A pair made of a B dopant on a Ga site and a Ca dopant on a Ga site in wurtzite GaN (P6₃mc) (charge 0, Cs symmetry, local vibrational mode: the 9th highest of 9, in a phonon gap) was studied in r²SCAN (remark: its lab check passed, but had no case like this), where its harmonic wavenumber equals 434 cm-1 and its harmonic wavenumber (¹⁰B in place of ¹¹B at the defect's B) equals 437 cm-1.

A Bi dopant on a Mg site in MgO (Fm3̄m) (q = +3, defect density 1×10²⁰ cm⁻³, RTA at 300 K, without phonon-carrier scattering) was studied in r2SCAN + T-matrix and Boltzmann transport (remark: this method missed its lab check on dopants that give free carriers; the defect's scattering is probably a little low), where its phonon frequency (below which 50% of the heat is carried) equals 6.7 THz and its phonon mean free path (below which 50% of the heat is carried) equals 18 nm.

Within LAK on r2SCAN geometries, a Zn atom (bonded to 4 O; 3.08 Å from the defect) at interstitial H (charge -1; as a hydroxyl; nearest metals Zn at 2.3 Å, Zn at 2.4 Å, Ga at 2.6 Å, Zn at 2.6 Å and In at 3.0 Å) in non-crystalline In–Ga–Zn oxide with [In]:[Ga]:[Zn] = 1:3:6 (remark: such values missed their lab check; a learned potential made the glass; metals trap two of the electrons, and in HSE06 such forms are almost never as stable as charge +1; includes a lasting rearrangement of the glass) is found to have a quadrupole coupling C_Q of ⁶⁷Zn of 16.9 MHz.

Within PBE0-D3(BJ) on r2SCAN+rVV10 geometries, the reaction P=O + HCl → P(Cl)-OH of one molecule with one P=O bond in phosphosilicate glass with one P to eight Si (modelled as Si32P4O74) (lowest found in a search over such bonds) (remark: barely checked against measurements; the glass is a bond-switching model; probably about 0.2 eV too low, to judge by coupled cluster on molecules) is found to have a transition-state energy (relative to the free gas and the empty glass) of 0.83 eV.